Calculated properties

Mo-Fe-Al compound MoFe$_2$Al [I4/mmm], -3% biaxial strain in the (001) plane; EAM (force field); volume 13 Å³/atom